{"compound": "Mg4Pt2GeSi", "space_group": "P-6m2, hexagonal", "method": "r2SCAN meta-GGA", "ε_2^inter(0.5 eV)": 16, "ε_2^inter(0.75 eV)": 13, "ε_2^inter(1 eV)": 11, "ε_2^inter(1.25 eV)": 12, "ε_2^inter(1.5 eV)": 13, "ε_2^inter(2 eV)": 19}
{"compound": "NaSrB12", "space_group": "Fm-3m", "method": "r2SCAN meta-GGA", "ε_2^inter(0.5 eV)": 17, "ε_2^inter(0.75 eV)": 7.6, "ε_2^inter(1 eV)": 2.7, "ε_2^inter(1.25 eV)": 1.4, "ε_2^inter(1.5 eV)": 0.72, "ε_2^inter(2 eV)": 0.23}
{"compound": "Ca-Mg-Rh compound Ca8MgRh2", "space_group": "C2/m, monoclinic", "method": "r2SCAN meta-GGA", "ε_2^inter(3 eV)": 5.3, "ε_2^inter(5 eV)": 2.9}
{"compound": "Hf-Zr-Pt compound HfZr2Pt2", "space_group": "P4/mbm, tetragonal", "method": "r2SCAN meta-GGA", "ε_2^inter(3 eV)": 11, "ε_2^inter(5 eV)": 9.9}
{"compound": "CaY3Te4", "space_group": "Cmmm", "method": "r²SCAN+rVV10", "ε_2^inter(3 eV)": 2.2, "ε_2^inter(5 eV)": 9.1}
{"compound": "Sc-Zr-Cu compound ScZrCu2", "space_group": "P4/mmm, tetragonal", "method": "r2SCAN meta-GGA", "ε_2^inter(0.5 eV)": 81, "ε_2^inter(0.75 eV)": 60, "ε_2^inter(1 eV)": 31, "ε_2^inter(1.25 eV)": 17, "ε_2^inter(1.5 eV)": 15, "ε_2^inter(2 eV)": 11}
{"compound": "La-Rh-Ir-Pt compound La6RhIrPt2", "space_group": "R3, rhombohedral", "method": "r2SCAN meta-GGA", "ε_2^inter(0.5 eV)": 58, "ε_2^inter(0.75 eV)": 45, "ε_2^inter(1 eV)": 33, "ε_2^inter(1.25 eV)": 27, "ε_2^inter(1.5 eV)": 21, "ε_2^inter(2 eV)": 14}
{"compound": "hafnium zirconium titanium nitride Hf2ZrTiN4", "space_group": "P2/m, monoclinic", "method": "r2SCAN meta-GGA", "ε_2^inter(3 eV)": 1.5, "ε_2^inter(5 eV)": 3.9}